Simulation summary

1. low-density amorphous InGaZnO4 (5.24 g/cm³), O atom (bonded to 3 In; to 3 In and 1 Zn without the defect; 3.14 Å from the defect) at an O vacancy holding two H (charge +2; as one H on metal and a hydroxyl; the missing O was bonded to 2 Ga and 1 Zn; nearest metals Ga at 1.9 Å, Ga at 1.9 Å, Zn at 2.6 Å, In at 3.6 Å and Ga at 3.8 Å): HSE06 on r²SCAN geometries (remark: such values missed their lab check; a learned potential made the glass) quadrupole coupling C_Q of ¹⁷O 4.10 MHz